Calculated properties

| crystal | space group | system | theory | remark | result | experiment |
|---|---|---|---|---|---|---|
| Na₂TeF₆ | P312 | - | DD-r2SCANH | - | calculated energy gap 7.38 eV | - |
| (110)-oriented Rb₄KF₅ surface | I4/m | t_film = 12.4 Å | r2SCAN+rVV10 | doubtful: it includes the strain energy of another functional's geometry | surface energy per unit area 0.37 J/m^2 | - |
| CeGa2 | P6/mmm | (11-20) surface, 6.3 Å film | HSE | - | calculated energy gap 0.00 eV | bulk CeGa2 (AlB2 type, P6/mmm): band gap = 0 eV (a metal, no gap) |
| AuAg4 | I4/m | (110) surface, 13.6 Å film | GGA-PBEsol | - | surface energy per unit area 1.23 J/m^2 | - |